Computed values

According to r²SCAN+rVV10, Sc2MgO (10-11) (P63/mmc) has a surface energy of 1.33 J/m².
At the r²SCAN+rVV10 level, Hf2CN (R-3m) shows a shear modulus of 203 GPa and a Young's modulus of 486 GPa.
According to vdW-DF3-opt2, GaTe (R-3m) has an energy of formation of -0.31 eV per atom. Experimentally, GaTe (C2/m) has a formation enthalpy of -78.8 kJ/mol (298 K, calorimetry).
According to HSE06 hybrid DFT, MgCd2ZnSe4 (I-4) has a computed band gap of 2.16 eV.